First-principles data

- orthorhombic AlGaInAs3(0 1 0) (Imm2, #44), film 8.2 angstroms in thickness: PBE+D3(BJ) (remark: doubtful: it includes the strain energy of another functional's geometry) surface energy per unit area 0.79 J/m2
- TaMnGe4 (C2/m), (100) surface, 16.3 Å film: DFT (PBEsol) magnetic moment per atom 0.23 Bohr magnetons per atom
- YCBr (C2/m), neutral C interstitial, 24-atom cell, from the pure elements: PBE+D3(BJ) E_form 1.99 eV
- NbC (P63/mmc), (10-10) surface, 5.4 Å film: r2SCAN meta-GGA calculated VBM–CBM gap 0.00 eV; vs observed: bulk NbC (phase not stated): band gap 0 eV (a metal, no gap)